Computed values

P substituting for Co at the Σ3 (112)[1-10] symmetric tilt grain boundary in fluorite CoSi2 (2.89 solute atoms per nm²) was studied in PBEsol + Landauer transport (remark: the same calculation in r2SCAN missed its lab check on pure metals' clean boundaries; the solute changed the boundary's structure; may not be converged), where its segregation-induced change in GB specific resistance equals 0.36 fΩ m², its ASR (area-specific resistance) equals 1.97 fΩ m², its electron reflection coefficient R (mean) equals 61.6 % and its conductance per area from the Landauer formula equals 0.3135 ×10¹⁵ S/m².
Mo at the Σ9 (221)[1-10] symmetric tilt grain boundary in fcc Ir (substituting for Ir, 4.51 solute atoms per nm²) was studied in r2SCAN + Landauer transport (remark: this method missed its lab check on pure metals' clean boundaries; may not be converged), where its segregation-induced change in GB specific resistance equals 0.231 fΩ m², its ASR (area-specific resistance) equals 0.865 fΩ m², its electron reflection coefficient R (mean) equals 62.8 % and its conductance per area from the Landauer formula equals 0.7266 ×10¹⁵ S/m².
Within r2SCAN + Landauer transport, the Ag-doped (11-21)[1-100] symmetric tilt grain boundary in hcp Ru (substituting for Ru, 1.19 solute atoms per nm²) (remark: this method missed its lab check on pure metals' clean boundaries; may not be converged) is found to have a segregation-induced change in GB specific resistance of 0.082 fΩ m², an ASR (area-specific resistance) of 0.478 fΩ m², an electron reflection coefficient R (mean) of 42.8 % and a conductance per area from the Landauer formula of 0.8960 ×10¹⁵ S/m².
θ-CuAl₂ (211) twin boundary with Zn replacing Cu (2.71 solute atoms per nm²) was studied in PBEsol + Landauer transport (remark: the same calculation in r2SCAN missed its lab check on pure metals' clean boundaries; may include another fault beside the boundary; may not be converged), where its segregation-induced change in GB specific resistance equals 0.022 fΩ m², its ASR (area-specific resistance) equals 0.889 fΩ m², its electron reflection coefficient R (mean) equals 46.7 % and its conductance per area from the Landauer formula equals 0.5258 ×10¹⁵ S/m².
Sn in fcc Rh (at the Σ7 (321)[-111] STGB) (substituting for Rh, 3.7 solute atoms per nm²) was studied in r2SCAN + Landauer transport (remark: this method missed its lab check on pure metals' clean boundaries; may not be converged), where its segregation-induced change in GB specific resistance equals 0.111 fΩ m², its ASR (area-specific resistance) equals 0.614 fΩ m², its electron reflection coefficient R (mean) equals 58.7 % and its conductance per area from the Landauer formula equals 0.9555 ×10¹⁵ S/m².
Within PBEsol + Landauer transport, Ru in the core of the Σ13 (510)[001] STGB in FCC Cu (substituting for Cu, 3.07 solute atoms per nm²) (remark: the same calculation in r2SCAN missed its lab check on pure metals' clean boundaries; what a magnetic solute adds depends strongly on the functional; the functionals differ on the solute's moment; may not be converged; its magnetic state is unsure) is found to have a segregation-induced change in GB specific resistance of 0.325 fΩ m², an ASR (area-specific resistance) of 0.436 fΩ m², an electron reflection coefficient R (mean) of 33.1 % and a conductance per area from the Landauer formula of 0.7580 ×10¹⁵ S/m².
Σ3 (111)[1-10] symmetric tilt grain boundary of CsCl-structured NiAl with substitutional W on Al sites (7.04 solute atoms per nm²) was studied in LAK + Landauer transport (remark: the same calculation in r2SCAN missed its lab check on pure metals' clean boundaries; may not be converged), where its segregation-induced change in GB specific resistance equals 0.792 fΩ m², its ASR (area-specific resistance) equals 1.51 fΩ m², its electron reflection coefficient R (mean) equals 61.9 % and its conductance per area from the Landauer formula equals 0.4103 ×10¹⁵ S/m².
Mo substituting for Al at the Σ3 (112)[1-10] symmetric tilt grain boundary in L12 Al3Sc (1.22 solute atoms per nm²) was studied in PBEsol + Landauer transport (remark: the same calculation in r2SCAN missed its lab check on pure metals' clean boundaries; may not be converged), where its segregation-induced change in GB specific resistance equals 0.060 fΩ m², its ASR (area-specific resistance) equals 1.80 fΩ m², its electron reflection coefficient R (mean) equals 50.3 % and its conductance per area from the Landauer formula equals 0.2802 ×10¹⁵ S/m².
Mg at the [1-10] Σ19 (331) symmetric tilt GB in fcc Al (substituting for Al, 1.15 solute atoms per nm²) was studied in LAK + Landauer transport (remark: the same calculation in r2SCAN missed its lab check on pure metals' clean boundaries; may not be converged), where its segregation-induced change in GB specific resistance equals 0.022 fΩ m², its ASR (area-specific resistance) equals 0.404 fΩ m², its electron reflection coefficient R (mean) equals 35.2 % and its conductance per area from the Landauer formula equals 0.8718 ×10¹⁵ S/m².
Mn-for-Si substitution at the (101) twin boundary of MnP-structure NiSi (1.98 solute atoms per nm²) was studied in PBEsol + Landauer transport (remark: the same calculation in r2SCAN missed its lab check on pure metals' clean boundaries; a lower structure may exist; what a magnetic solute adds depends strongly on the functional; may not be converged), where its segregation-induced change in GB specific resistance equals 0.74 fΩ m², its ASR (area-specific resistance) equals 2.34 fΩ m², its electron reflection coefficient R (mean) equals 59.7 % and its conductance per area from the Landauer formula equals 0.2549 ×10¹⁵ S/m².
Within PBEsol + Landauer transport, Sn at the Σ3 (112)[1-10] symmetric tilt grain boundary (coherent twin) in bcc W (substituting for W, 8.13 solute atoms per nm²) (remark: the same calculation in r2SCAN missed its lab check on pure metals' clean boundaries; may not be converged) is found to have a segregation-induced change in GB specific resistance of 1.12 fΩ m², an ASR (area-specific resistance) of 2.09 fΩ m², an electron reflection coefficient R (mean) of 65.8 % and a conductance per area from the Landauer formula of 0.3152 ×10¹⁵ S/m².
Al substituting for Ti at the (131) twin boundary in C54 TiSi₂ (1.37 solute atoms per nm², with a the shortest axis and c the longest) was studied in LAK + Landauer transport (remark: the same calculation in r2SCAN missed its lab check on pure metals' clean boundaries; may not be converged), where its segregation-induced change in GB specific resistance equals -0.17 fΩ m², its ASR (area-specific resistance) equals 1.74 fΩ m², its electron reflection coefficient R (mean) equals 52.2 % and its conductance per area from the Landauer formula equals 0.3002 ×10¹⁵ S/m².